Calculated properties

Formula, Symmetry, Case, Theory, Remark, Result
N₄Si₃, -, "PKA on the N sublattice, β phase of Si₃N₄, site off the 3-fold axes coordinated by 3 Si, 182 atoms, T = 0 K, knock-on along [-0.5 1 -0.5 -0.02] at 62° to a bond vector from the site, aimed 0.0 Å wide of the N atom 4.8 Å ahead", r²SCAN molecular dynamics, not checked against measurements, threshold displacement energy for any permanent damage 28.4 eV; displacement threshold T_d for generating any Frenkel pair 28.4 eV
MoS2, -, "recoiling Mo atom, 2H polytype, bonded to 6 S, 150-atom cell at 0 K, at r2SCAN+rVV10's lattice, kicked about 3° off the line of one of its bonds, towards that neighbour, 3° from pointing at a bonded neighbour, 130° from the c axis, on a line that passes 0.1 Å from the S atom 2.4 Å ahead", r²SCAN molecular dynamics, not checked against measurements, threshold displacement energy for any permanent damage 16.4 eV
HfO2, -, "recoiling O atom, monoclinic baddeleyite structure, axes a < b < c, β = 99°, bonded to 4 Hf, 192-atom cell at 0 K, kicked along [1 0.07 0.37], 61° from pointing at a bonded neighbour, on a line that passes 0.9 Å from the O atom 2.8 Å ahead", r²SCAN molecular dynamics, this method missed its lab check in oxides, threshold displacement energy for any permanent damage 26.0 eV; displacement threshold T_d for generating any Frenkel pair 26.0 eV
Si, No. 227, "PKA on the Si sublattice, PKA coordinated by 4 Si, 144-atom supercell, 0 K, recoil direction [0.03 -1 0.37], 43° from the direction to a bonded neighbor, impact parameter 1.2 Å with the Si atom 4.3 Å ahead", r²SCAN molecular dynamics, "not checked against measurements; may be too low, as the damage wasn't relaxed", threshold displacement energy for any permanent damage 15.0 eV; displacement threshold T_d for generating any Frenkel pair 15.0 eV
Ge, No. 227, "PKA on the Ge sublattice, PKA coordinated by 4 Ge, 144-atom supercell, 0 K, recoil direction [0.69 1 -0.38], 54° from the direction to a bonded neighbor, impact parameter 1.3 Å with the Ge atom 4.5 Å ahead", r²SCAN molecular dynamics, "not checked against measurements; may depend on the cell's size, as an interstitial ended nearer an image of its vacancy", threshold displacement energy for any permanent damage 26.0 eV; displacement threshold T_d for generating any Frenkel pair 26.0 eV
MgO, No. 225, "PKA on the O sublattice, 6-fold coordinated by Mg, 184 atoms in the cell, 0 K, knock-on direction ≈3° from [111] and 53° from an outward bond vector, Mg atom 3.6 Å ahead and 0.2 Å off that line", r²SCAN molecular dynamics, this method missed its lab check in oxides, threshold displacement energy for any permanent damage 64.5 eV; displacement threshold T_d for generating any Frenkel pair 64.5 eV